Simulation summary

crystal & space group & system & functional & remark & result \\
\hline
CaTl deposited on amorphous Al$_{2}$O$_{3}$ & - & - & r2SCAN & a learned potential made the glass; this method failed a lab check: effective work function on HfO₂ & effective metal work function 3.38 eV \\
monolayer LaOCl stacked on monolayer arsenene & - & - & r²SCAN+rVV10 with HSE06 band edges & this method failed a lab check: barrier for holes & VBO (arsenene − LaOCl) 2.40 eV \\
cubic CuCl(110)/cubic InP(110) & - & - & r²SCAN+rVV10 & - & work of separation (WoS) 0.686 J m-2; minimum distance across the interface d$_{min}$ 2.22 Å; interfacial dipole 0.449 eV \\
tetragonal Co$_{8}$Si & I4/mmm & - & r2SCAN & - & E$_{form}$ -0.1 eV/atom \\
hexagonal Hf(0001)/orthorhombic SrN$_{6}$(001) & - & - & r²SCAN+rVV10 & this method failed a lab check: work of separation & work of separation (WoS) 3.93 J m-2 \\
perovskite GdGaO$_{3}$(001)/monoclinic LaTaO$_{4}$(001) interface & - & - & r²SCAN+rVV10 with HSE06 band edges & 4f levels left out & VBO (GdGaO$_{3}$ − LaTaO$_{4}$) -0.702 eV; CBO (GdGaO$_{3}$ − LaTaO$_{4}$) 0.123 eV \\
Fm-3m Rh(100) on I4/mmm Ba2SnO4(001) & - & - & r²SCAN+rVV10 & - & minimum distance across the interface d$_{min}$ 2.04 Å; interfacial dipole 2.96 eV \\
Fd-3m LaPt2(111) on Fd-3m YPt2(111), fit 2 & - & - & r²SCAN+rVV10 & - & work of separation (WoS) 3.65 J m-2; minimum distance across the interface d$_{min}$ 2.73 Å; interfacial contact potential 1.31 eV \\
amorphous Al$_{0.6}$Si$_{0.4}$N$_{1.13}$/GaN insulator-semiconductor interface & - & - & dielectric-dependent PBE0 & a learned potential made the glass & calculated band gap of the dielectric 4.25 eV \\
rhombohedral PtTe(0001)/zircon-type ZrSiO$_{4}$(100) & - & - & r²SCAN+rVV10 & this method failed a lab check: work of separation & work of separation (WoS) 0.366 J m-2 \\
α-Al(111) deposited on hexagonal BaAgSb(10$\bar{1}$0), coincidence cell 2 & - & - & r²SCAN+rVV10 with HSE06 band edges & this method failed a lab check: a barrier's change between two metals on one substrate & electron barrier height 0.612 eV; hole barrier height -0.258 eV \\
film of cubic ScPt (110) on orthorhombic Ag2BaSnSe4 (010) & - & - & r²SCAN+rVV10 & - & minimum distance across the interface d$_{min}$ 2.53 Å; interfacial dipole -0.798 eV \\
(10$\bar{1}$1) hexagonal Hf$_{4}$GaC$_{2}$ surface & P6$_{3}$/mmc & - & r2SCAN & - & surface energy γ 2.1 J m-2 \\
hexagonal TiB$_{2}$(10$\bar{1}$2)/bcc Mo(110) & - & - & r²SCAN+rVV10 & - & work of separation (WoS) 4.51 J m-2; minimum distance across the interface d$_{min}$ 2.15 Å; interfacial contact potential -1.24 eV \\
α-Ti$_{3}$SiC$_{2}$(0001) deposited on monoclinic LaTaO$_{4}$(001) & - & - & r²SCAN+rVV10 with HSE06 band edges & this method failed a lab check: a barrier's change between two metals on one substrate & electron barrier height 1.09 eV; hole barrier height 3.91 eV \\
P-3m1 Pr2O2Se(0001) on F-43m InP(111)B & - & - & r²SCAN+rVV10 with HSE06 band edges & 4f levels left out & VBO (Pr$_{2}$O$_{2}$Se − InP) 0.0691 eV; CBO (Pr$_{2}$O$_{2}$Se − InP) 1.69 eV \\
fcc Cu(100)/hexagonal Ru(10$\bar{1}$1), coincidence cell 3 & - & - & r²SCAN+rVV10 & - & work of separation (WoS) 4.26 J m-2; minimum distance across the interface d$_{min}$ 2.47 Å; interfacial contact potential -0.458 eV \\
rock-salt ThP(100)/fcc Cu(111), coincidence cell 3 & - & - & r²SCAN+rVV10 & - & work of separation (WoS) 2.04 J m-2; minimum distance across the interface d$_{min}$ 2.35 Å; interfacial contact potential -2.05 eV \\
cubic ScNiBi(110)/perovskite SrBiO$_{3}$(10$\bar{1}$) interface & - & - & r²SCAN+rVV10 with HSE06 band edges & - & VBO (ScNiBi − SrBiO$_{3}$) 0.876 eV; CBO (ScNiBi − SrBiO$_{3}$) -0.00998 eV \\
BiGeTe3 & P-31m & (0001) surface & r²SCAN+D4 & - & ionisation energy 5.3 eV \\
(11$\bar{2}$2) hexagonal ZrPtGa surface & P$\bar{6}$2c & - & r2SCAN & - & surface energy γ 1.7 J m-2 \\
orthorhombic Ni$_{3}$RuSi$_{2}$ & Pmc2$_{1}$ & - & r2SCAN & - & B$_{0}$ 234 GPa \\
bcc Mo(110) deposited on cubic Ar(110) & - & - & r²SCAN+rVV10 with HSE06 band edges & this method failed a lab check: a barrier's change between two metals on one substrate & electron barrier height 3.88 eV; hole barrier height 6.53 eV \\
face-centered cubic Ag(110)/anti-Ruddlesden-Popper Ca$_{4}$P$_{2}$O(110), coincidence cell 3 & - & - & r²SCAN+rVV10 & this method failed a lab check: work of separation & work of separation (WoS) 1.24 J m-2 \\
fcc Au(110)/tetragonal Sr$_{2}$ZnN$_{2}$(110), coincidence cell 4 & - & - & r²SCAN+rVV10 & this method failed a lab check: work of separation & work of separation (WoS) 1.42 J m-2 \\
hexagonal BaAg$_{5}$(0001)/face-centered cubic Ag(111) & - & - & r²SCAN+rVV10 & - & work of separation (WoS) 2.14 J m-2; minimum distance across the interface d$_{min}$ 2.83 Å; interfacial contact potential -0.261 eV \\
monoclinic CdTeI & C2/m & - & r²SCAN+rVV10 & - & net magnetization 0.0 μB/atom \\
monolayer HfSeS stacked on monolayer MoO$_{3}$ & - & - & HSE06 with r²SCAN's spin-orbit shift & unreliable, as it has next to no gap & calculated band gap of MoO$_{3}$ 3.04 eV; calculated band gap of HfSeS 1.41 eV \\
α-Pt$_{2}$Si(100) deposited on orthorhombic ZnSiN$_{2}$(100) & - & - & r²SCAN+rVV10 with HSE06 band edges & this method failed a lab check: a barrier's change between two metals on one substrate & electron barrier height 2.71 eV; hole barrier height 2.17 eV \\
tetragonal NbAs(101)/cubic HfO$_{2}$(111) & - & - & r²SCAN+rVV10 & - & minimum distance across the interface d$_{min}$ 2.07 Å; interfacial dipole 0.328 eV \\
cubic SrSe(100)/tetragonal LaOF(001) & - & - & r²SCAN+rVV10 & - & work of separation (WoS) 0.854 J m-2; minimum distance across the interface d$_{min}$ 2.35 Å; interfacial dipole -0.636 eV \\
α-Al(100)/cubic CaSe(100) & - & - & r²SCAN+rVV10 & - & minimum distance across the interface d$_{min}$ 2.76 Å; interfacial dipole 1.03 eV \\